formula & space group & case & functional & remark & result \\
\hline
(010) RhOsSbTeS2 surface & P21, no. 4 & - & r2SCAN+rVV10 & may be polar & γ_surf 1.36 J m⁻² \\
Ba2PdS2F2 & Cmcm, no. 63 & - & r2SCAN+rVV10 & - & shear modulus μ 20 GPa; elastic modulus 52 GPa \\
As2O5 & P21/c, no. 14 & - & DFT-r2SCAN & - & shear modulus μ 71 GPa; elastic modulus 173 GPa \\
BaPd & P63/mmc & - & DFT-r2SCAN & - & volume 31.1 Å^3/atom \\
Dy2Pt2O7 & Fd-3m & - & DFT-HSE06 & 4f levels left out & calculated energy band gap 3.11 eV \\
K2InGaS4 & C2/c & (001) surface & DFT-r2SCAN & - & γ_surf 0.26 J m⁻² \\
CsScTe2 & I4/mcm, no. 140 & neutral missing scandium atom, Sc-rich & DFT-r2SCAN & - & formation energy E_f 5.01 eV \\
KIr4GaAl2Ge & P4/nmm, no. 129 & - & DFT-r2SCAN & - & formation energy -0.64 eV atom⁻¹ \\
Ca3YF9 & Pm-3m, no. 221 & - & DFT-HSE06 & - & calculated E_g (direct) 7.41 eV \\
ZnAl2Te2Se2 & C2 & (110) surface & r2SCAN+rVV10 & - & γ_surf 0.56 J m⁻² \\
W3Te2S4 & C2 & - & DFT-HSE06 & - & calculated energy band gap 1.43 eV \\
Cu2ZnSiSe3S & Cm, no. 8 & - & DFT-r2SCAN & - & density 5.02 g/cm³; energy above the lowest-energy combination of other phases 10 meV/atom; cohesive energy per atom 3.59 eV atom⁻¹ \\
Bi4Ge4O10(BO4)(AsO4) & P-1, no. 2 & - & DFT-HSE06 & - & calculated energy band gap 3.14 eV \\
Co31Pt9Cu6Ge2 & Cm, no. 8 & - & DFT-r2SCAN & the magnetic order is undecided & largest local moment 2.06 μB; μ_0M 1.22 T; magnitude of the spin polarization at the Fermi level 41 %; E(lowest non-FM order) − E(FM) 1 meV per magnetic atom \\
Li2CdSiSe4 & Pna21, no. 33 & cadmium-site silver & r2SCAN, against HSE06's band edges & - & deepest defect transition level, from the nearer of the VBM and CBM 1.11 eV; dopant acceptor level above the VBM 1.11 eV \\
Zr19TiSnSb12N3 & P312, no. 149 & - & DFT-r2SCAN & - & density 7.65 g/cm³; energy above the lowest-energy combination of other phases 62 meV/atom; cohesive energy per atom 5.42 eV atom⁻¹; N(E_F) 0.56 per eV per atom \\